Simulation summary

Formula & Symmetry & Method & Result \\
\hline
copper aluminum sulfide CuAlS2 & P-4m2 & DFT (r2SCAN) & Δa/a (%) per 1% ΔV/V 0.30; percent c-axis strain at 1% volumetric strain 0.39 \\
NiFeO(PO4) & Pnma & r2SCAN+U & Δa/a (%) per 1% ΔV/V 0.33; per cent change in b-axis length for a unit-cell volume change of 1 per cent 0.20; percent c-axis strain at 1% volumetric strain 0.46 \\
NdOsSi3 & I4mm & DFT (r2SCAN) & Δa/a (%) per 1% ΔV/V 0.37; percent c-axis strain at 1% volumetric strain 0.27 \\
barium strontium antimonide BaSr2Sb2 & P-3m1 & r2SCAN+rVV10 & Δa/a (%) per 1% ΔV/V 0.01; percent c-axis strain at 1% volumetric strain 0.98 \\
CrVO4-type FeVO4 & - & r2SCAN+U & Δa/a (%) per 1% ΔV/V 0.08; per cent change in b-axis length for a unit-cell volume change of 1 per cent 0.49; percent c-axis strain at 1% volumetric strain 0.43 \\
magnesium cobalt germanide MgCo6Ge6 & P6/mmm & DFT (r2SCAN) & Δa/a (%) per 1% ΔV/V 0.38; percent c-axis strain at 1% volumetric strain 0.25 \\
Yb-Cd compound YbCd2 & P63/mmc & DFT (r2SCAN) & Δa/a (%) per 1% ΔV/V 0.34; percent c-axis strain at 1% volumetric strain 0.31 \\
SrBe(OH)4 & I41/acd & DFT (r2SCAN) & Δa/a (%) per 1% ΔV/V 0.41; percent c-axis strain at 1% volumetric strain 0.19 \\
ZnC4N6 & Pnma & r2SCAN+rVV10 & Δa/a (%) per 1% ΔV/V 0.09; per cent change in b-axis length for a unit-cell volume change of 1 per cent 0.19; percent c-axis strain at 1% volumetric strain 0.72 \\
Mn-Co-Sn compound Mn2CoSn & Imm2 & DFT (r2SCAN) & Δa/a (%) per 1% ΔV/V 0.42; per cent change in b-axis length for a unit-cell volume change of 1 per cent 0.26; percent c-axis strain at 1% volumetric strain 0.32 \\
CaCu5-type NdPt5 & - & DFT (r2SCAN) & Δa/a (%) per 1% ΔV/V 0.36; percent c-axis strain at 1% volumetric strain 0.27 \\
wurtz-stannite Cu2CdSiS4 & - & DFT (r2SCAN) & Δa/a (%) per 1% ΔV/V 0.31; per cent change in b-axis length for a unit-cell volume change of 1 per cent 0.40; percent c-axis strain at 1% volumetric strain 0.28 \\